DFT results

At the DFT (r2SCAN) level, Fe$_{2}$Pt$_{3}$Al (space group Cmmm) shows an elongation of the equilibrium crystal shape of 1.02, a degree of flatness of the equilibrium particle shape of 1.01, an average surface energy γ$_{avg}$ of the Wulff particle of 1.71 J/m², a nanoparticle formation energy (size 5 nm) of -0.383 eV/atom and an ECS sphericity of 0.90. At the r2SCAN+rVV10 level, Ti$_{3}$Se$_{3}$S (space group P6$_{3}$/m) shows an elongation of the equilibrium crystal shape of 1, a degree of flatness of the equilibrium particle shape of 1.022, an average surface energy γ$_{avg}$ of the Wulff particle of 0.91 J/m², a nanoparticle formation energy (size 5 nm) of -1.333 eV/atom and an ECS sphericity of 0.96. According to DFT (r2SCAN), La$_{2}$Pd$_{6}$Zn (space group P$\bar{3}$m1) has an elongation of the equilibrium crystal shape of 1, a degree of flatness of the equilibrium particle shape of 1.23, a largest {hkl} Wulff area fraction of 22 %, an average surface energy γ$_{avg}$ of the Wulff particle of 1.269 J/m², a nanoparticle formation energy (size 5 nm) of -0.613 eV/atom and an ECS sphericity of 0.96. According to DFT (r2SCAN), W$_{2}$N$_{3}$ (space group Cm) has an elongation of the equilibrium crystal shape of 1.03, a degree of flatness of the equilibrium particle shape of 1.173, a largest {hkl} Wulff area fraction of 22 %, an average surface energy γ$_{avg}$ of the Wulff particle of 2.48 J/m², a nanoparticle formation energy (size 5 nm) of -0.349 eV/atom and an ECS sphericity of 0.95. According to DFT (r2SCAN), Li2GeVO5 (space group P4/nmm) has an elongation of the equilibrium crystal shape of 1, a degree of flatness of the equilibrium particle shape of 1.341, an average surface energy γ$_{avg}$ of the Wulff particle of 0.87 J/m² and a nanoparticle formation energy (size 5 nm) of -2.232 eV/atom. According to DFT (r2SCAN), Co$_{13}$Ir$_{2}$ (space group P$\bar{1}$) has an elongation of the equilibrium crystal shape of 1.01, a degree of flatness of the equilibrium particle shape of 1.01, an average surface energy γ$_{avg}$ of the Wulff particle of 2.41 J/m², a nanoparticle formation energy (size 5 nm) of 0.243 eV/atom and an ECS sphericity of 0.93. At the r2SCAN+rVV10 level, RuAsTe (space group P2$_{1}$/c) shows an elongation of the equilibrium crystal shape of 1.01, a degree of flatness of the equilibrium particle shape of 1.184, a largest {hkl} Wulff area fraction of 28 %, an average surface energy γ$_{avg}$ of the Wulff particle of 1.36 J/m², a nanoparticle formation energy (size 5 nm) of -0.272 eV/atom and an ECS sphericity of 0.92. According to DFT (r2SCAN), TiPt$_{8}$ (space group I4/mmm) has an elongation of the equilibrium crystal shape of 1.11, a degree of flatness of the equilibrium particle shape of 1, a largest {hkl} Wulff area fraction of 51 %, an average surface energy γ$_{avg}$ of the Wulff particle of 1.938 J/m², a nanoparticle formation energy (size 5 nm) of -0.253 eV/atom and an ECS sphericity of 0.94.